First-principles data

compound	case	method	result
atomic O on the Al-terminated γ-TiAl(110) surface	indices of the four-atom cell, the most weakly bound atom of an adsorbed layer of 4.4 O atoms/nm² (3 per cell), with the others left on the surface, most stable site	rev-vdW-DF2	O vib. freq. (fixed host, min. of 3 modes) 284 cm-1; intermediate frequency among the three frozen-host vibrational modes of the oxygen atom 398 cm-1; O vibrational frequency (highest of three modes, frozen lattice) 619 cm-1
TS geometry for migration of atomic oxygen into Nb(110)	O coverage 1.6 atoms/nm², between the most stable subsurface sites at depths of up to 2.15 Å and 2.15–4.3 Å	rev-vdW-DF2	lower frequency of the two O modes orthogonal to the reaction coordinate in a rigid host 507 cm-1; ν$_⊥$(O) (higher of two modes perpendicular to the path, fixed host) 534 cm-1